Computed values

With RPBE//rev-vdW-DF2, we obtain for the CHC(O)CC(O)O/Ir(100) adsorption system (remark: the same calculation in rev-vdW-DF2 missed its lab check) a formation energy (gas-phase references: CH$_4$, H$_2$O, H$_2$) of 6.76 eV.
With rev-vdW-DF2, we obtain for RhCl adsorbed on (110)-oriented, Al/Rh-terminated RhAl after prior adsorption of 5.9 AlCl per nm² (surface cell area 1.01 nm²) (remark: this method missed its lab check on clean surfaces; an adsorbed state may be short-lived) an energy of formation from Rh(s), HCl(g) and H$_2$(g) of -1.70 eV and a ΔΔE_ads vs. clean surface (positive = weaker binding) of -1.55 eV.
With rev-vdW-DF2, we obtain for Al(hfac) adsorbed on Al/Cu-terminated θ-CuAl2(101) (hfac: hexafluoroacetylacetonate) (remark: this method missed its lab check) a formation energy E$_f$ with respect to solid aluminum and gaseous H$_2$O, CH$_4$, HF and H$_2$ of 7.10 eV.
With optB88-vdW//rev-vdW-DF2, we obtain for CHCCHCHC adsorbed on Al/Cu-terminated η2-CuAl(001) (axes b < c < a) (remark: the same calculation in rev-vdW-DF2 missed its lab check) an energy of formation from CH$_4$(g) and H$_2$(g) of 6.45 eV.
With r²SCAN, we obtain for Ga on Al's site near the interface of Al2O3 on GaN(0001) (0.9 Å into the amorphous Al2O3 from interface 2, the N face, (000-1), of GaN against Al2O3, at a site bonded to 1 N + 3 O, Fermi level at the VBM of GaN, against α-Ga and fcc Al) (remark: one site in one model; not checked against measurements) an E^f (q = 0) of 2.62 eV.
Calculations on a Si vacancy near the interface of SiO2 on Si(111) (8.0 Å into the Si from interface 1, at a site bonded to 4 Si, Fermi level at the VBM of Si, against Si) with r²SCAN (remark: one site in one model; a nearby site is lower; a lower state of another sort isn't counted; not checked against measurements) yield an E^f (q = -1) of 4.49 eV.
Calculations on Al(N(CH3)2)Cl adsorbed on Al-terminated D023-ZrAl3(110) with optB88-vdW//rev-vdW-DF2 (remark: the same calculation in rev-vdW-DF2 missed its lab check) yield a formation energy E$_f$ with respect to solid aluminum and gaseous CH$_4$, NH$_3$, HCl and H$_2$ of -1.60 eV.
Calculations on CHOH/Ru(0001) with 2.5 acac nm⁻² preadsorbed (1.59 nm² cell, acac: acetylacetonate) with rev-vdW-DF2 (remark: this method missed its lab check on clean surfaces) yield a formation energy (gas-phase references: CH$_4$, H$_2$O, H$_2$) of 1.21 eV.
Calculations on an interstitial O2 molecule in amorphous In-Zn oxide (In:Zn = 1:5) (at a site beside a void where it rests at charge 0 as a triplet O2 molecule, with O bonded to Zn at 2.33 Å, Zn at 2.38 Å, Zn at 2.41 Å, and O bonded to Zn at 2.23 Å, Zn at 2.45 Å, Fermi level at the conduction band minimum, against O2 gas) with r²SCAN (remark: a learned potential made the glass; not checked against measurements, and a related check on crystals missed; without dispersion; one site in one model; in a larger cell the conduction band may take its electrons) yield a defect formation energy E^f[X^q] for q = -2 of 0.96 eV.
Calculations on SiH$_3$ on the Si-terminated PtSi(011) surface (axes b < a < c) with a precoverage of 5.1 F per nm² (surface cell area 1.58 nm²) with RPBE//rev-vdW-DF2 (remark: the same calculation in rev-vdW-DF2 missed its lab check on clean surfaces) yield an energy of formation from SiH$_4$(g) and H$_2$(g) of 0.23 eV and a ΔΔE_ads vs. clean surface (positive = weaker binding) of 0.82 eV.
With HISS, we obtain for an interstitial C defect in the near-interface region of a SiO$_2$/4H-SiC(1-100) stack (1.2 Å into the amorphous SiO2 from interface 2, bonded to 1 C + 3 Si at charge +2, bonded to 4 Si at charge -2, Fermi level at the VBM of 4H-SiC, against graphite) (remark: one site in one model; includes a wider rearrangement of the stack; its rebonding leaves an atom further out short of a bond; the defect moves or rebonds away from this site; its depth differs with its charge; not checked against measurements) an E^f (q = +2) of 0.84 eV.
With HISS, we obtain for interstitial O near the interface of SiO2 on Si0.5Ge0.5(001) strained to Si (1.9 Å into the amorphous SiO2 from interface 1, bonded to 2 Si at charge 0, Fermi level at the VBM of Si0.5Ge0.5, against O2 molecules) (remark: one site in one model; not checked against measurements) an E^f (q = 0) of -4.82 eV.
Calculations on N_O defect near the interface between amorphous Al$_2$O$_3$ and the amorphous InGaZn$_4$O$_7$ beneath it (0.3 Å into the amorphous Al2O3 from interface 1, at a site bonded to 1 Al + 1 Ga + 2 Zn, Fermi level at the VBM of amorphous InGaZn4O7, against N2 molecules and O2 molecules) with HSE06 (remark: one site in one model; not converged with the cell's size; not checked against measurements) yield an E^f (q = +1) of 3.52 eV.
Calculations on an O vacancy close to the SiO$_2$/Al$_{0.25}$Ga$_{0.75}$N interface for the two polar orientations of Al$_{0.25}$Ga$_{0.75}$N (a-SiO$_2$/Al$_{0.25}$Ga$_{0.75}$N(000-1) N-face, interface 2, 4.1 Å into the a-SiO$_2$, site bonded to 2 Si, E$_F$ = E$_{VBM}$(Al$_{0.25}$Ga$_{0.75}$N), O$_2$ molecule reference) with HSE06 (remark: one site in one model; not checked against measurements) yield an E^f (q = +2) of 2.67 eV, an E^f (q = +1) of 3.89 eV and an E^f (q = 0) of 4.92 eV.
Calculations on HCO on Br-precovered Mo(321) (6.3 Br/nm²) (surface cell area 1.11 nm²) with RPBE//rev-vdW-DF2 (remark: the same calculation in rev-vdW-DF2 missed its lab check on clean surfaces) yield a formation energy (gas-phase references: CH$_4$, H$_2$O, H$_2$) of 1.76 eV and a ΔΔE_ads vs. clean surface (positive = weaker binding) of 0.87 eV.
With r2SCAN+rVV10//rev-vdW-DF2, we obtain for surface-bound CHCHNH on aluminum-terminated NiAl(100) (remark: the same calculation in rev-vdW-DF2 missed its lab check) a formation energy (gas-phase references: CH$_4$, NH$_3$, H$_2$) of 0.80 eV.
With RPBE//rev-vdW-DF2, we obtain for the SiHCH$_3$–MoSi$_2$(110) adsorption system (tetragonal substrate, molybdenum/silicon surface termination) (remark: the same calculation in rev-vdW-DF2 missed its lab check) a formation energy (gas-phase references: CH$_4$, SiH$_4$, H$_2$) of -0.31 eV.
With HSE06, we obtain for In_Al defect near the interface between amorphous Al$_2$O$_3$ and the amorphous InGa$_3$Zn$_2$O$_8$ beneath it (1.4 Å into the amorphous Al2O3 from interface 1, at a site bonded to 4 O, Fermi level at the VBM of amorphous InGa3Zn2O8, against tetragonal In and fcc Al) (remark: one site in one model; a hybrid's energy for a metal is a doubtful reference; not checked against measurements) an E^f (q = 0) of 3.80 eV.
With optB88-vdW//rev-vdW-DF2, we obtain for CHCCHCC_ad on the CoAl(110) facet terminated by both Al and Co and already bearing O adatoms at an areal density of 6.6 nm⁻² (surface cell area 0.91 nm²) (remark: the same calculation in rev-vdW-DF2 missed its lab check on clean surfaces; the layer rearranges into a higher form than its reference, and a lower one may exist) an energy of formation from CH$_4$(g) and H$_2$(g) of 7.00 eV and a ΔΔE_ads vs. clean surface (positive = weaker binding) of 0.90 eV.
With r2SCAN+rVV10//rev-vdW-DF2, we obtain for IrF adsorbed on the Al/Ir-terminated (110) surface of IrAl precovered with Al at 15.6 nm⁻² (surface cell area 1.02 nm²) (remark: the same calculation in rev-vdW-DF2 missed its lab check on clean surfaces) an energy of formation from Ir(s), HF(g) and H$_2$(g) of -0.99 eV and a ΔΔE_ads vs. clean surface (positive = weaker binding) of -1.86 eV.
Calculations on an O vacancy in the interface region of SiO$_2$ on relaxed Si$_{0.25}$Ge$_{0.75}$(001) (a-SiO$_2$, distance to interface 1: 0.3 Å, site coordination: 2 Si, E$_F$ = E$_{VBM}$(Si$_{0.25}$Ge$_{0.75}$), reference: O$_2$ molecule) with HISS (remark: one site in one model; not checked against measurements) yield an E^f (q = 0) of 4.99 eV.
Calculations on near-interface Al vacancy in Al$_2$O$_3$/Al$_{0.25}$Ga$_{0.75}$N(0001) (0.8 Å into the Al0.25Ga0.75N from interface 1, the Ga face, (0001), of Al0.25Ga0.75N against Al2O3, at a site bonded to 3 N + 1 O, Fermi level at the VBM of Al0.25Ga0.75N, against fcc Al) with r²SCAN (remark: one site in one model; not checked against measurements) yield an E^f (q = -1) of 10.02 eV, an E^f (q = -2) of 11.36 eV and an E^f (q = -3) of 13.27 eV.
With optB88-vdW//rev-vdW-DF2, we obtain for Hf(HBr)(NH$_2$)Br$_3$ on the mixed hafnium/nitrogen-terminated HfN (100) surface (remark: the same calculation in rev-vdW-DF2 missed its lab check) a formation energy (reference phases: Hf(s), HBr(g), NH$_3$(g), H$_2$(g)) of -10.09 eV.
With HISS, we obtain for Ga_Al defect near the interface between amorphous Al$_2$O$_3$ and the amorphous InGaZnO$_4$ beneath it (2.0 Å into the amorphous Al2O3 from interface 2, at a site bonded to 4 O, Fermi level at the VBM of amorphous InGaZnO4, against α-Ga and fcc Al) (remark: one site in one model; a hybrid's energy for a metal is a doubtful reference; not checked against measurements) an E^f (q = 0) of 3.19 eV.
With RPBE//rev-vdW-DF2, we obtain for cyclo[C(CH3)(O)CHCCHCH] adsorbed on Rh(100) (remark: the same calculation in rev-vdW-DF2 missed its lab check) a formation energy (gas-phase references: CH$_4$, H$_2$O, H$_2$) of 8.14 eV.
Calculations on cyclo[CH(SiCl)CHCHCHCH]/Mo$_5$Si$_3$(110) adsorption system (Si-terminated surface) with optB88-vdW//rev-vdW-DF2 (remark: the same calculation in rev-vdW-DF2 missed its lab check) yield a ΔE$_f$ [HCl(g)/SiH$_4$(g)/CH$_4$(g)/H$_2$(g) reference] of 3.37 eV.
With HISS, we obtain for O_i defect in amorphous Ga-Zn oxide, cation ratio Ga:Zn = 1:2 (at a site where it rests at charge 0 as a peroxide ion, with O bonded to Zn at 1.96 Å, Ga at 1.98 Å, and O bonded to Ga at 1.89 Å, Zn at 2.08 Å, Fermi level at the conduction band minimum, against ½O2) (remark: a learned potential made the glass; not checked against measurements, and a related check on crystals missed; a single hole may be bound too weakly; one site in one model) a defect formation energy E^f[X^q] for q = -1 of -0.65 eV.
Calculations on atomic H on Al-terminated RuAl(100) with 13.0 H per nm² preadsorbed (surface cell area 1.07 nm²) with optB88-vdW//rev-vdW-DF2 (remark: the same calculation in rev-vdW-DF2 missed its lab check on clean surfaces) yield a formation energy relative to H$_2$(g) of -0.36 eV and a ΔΔE_ads vs. clean surface (positive = weaker binding) of -0.12 eV.
With HSE06, we obtain for Cl_i defect in amorphous In-Ga oxide, cation ratio In:Ga = 1:2 (mean over sites, E$_F$ = E$_{CBM}$, vs. ½Cl$_2$) (remark: a learned potential made the glass; not checked against measurements) a defect formation energy E^f[X^q] for q = -1 of -0.56 eV.
Calculations on the SiCl$_2$N(CH$_3$)$_2$–NiSi(010) adsorption system (nickel/silicon surface termination, Miller indices in the b < a < c setting) with rev-vdW-DF2 (remark: this method missed its lab check) yield a formation energy, gas references CH$_4$, NH$_3$, SiH$_4$, HCl and H$_2$ of -1.85 eV.
With HISS, we obtain for O interstitial near the Al$_2$O$_3$–Si(001) interface (0.5 Å into the amorphous Al2O3 from interface 2, the lower (001) face of Si against Al2O3, bonded to 2 Si at charge 0, bonded to 3 Al at charge -2, Fermi level at the VBM of Si, against O2 molecules) (remark: one site in one model; not converged with the cell's size; not checked against measurements) an E^f (q = 0) of -2.32 eV.
With HSE06, we obtain for interstitial O in amorphous InGaZnO4 (cooled at 270 K/ps) (at a site where it rests at charge 0 as a peroxide ion, with O bonded to Zn at 2.01 Å, Zn at 2.05 Å, In at 2.34 Å, and O bonded to Zn at 2.06 Å, Ga at 2.14 Å, Fermi level at the conduction band minimum, against ½O2) (remark: a learned potential made the glass; not checked against measurements, and a related check on crystals missed; a single hole may be bound too weakly; one site in one model; a lower form of another sort isn't counted) a defect formation energy E^f[X^q] for q = -1 of 0.34 eV.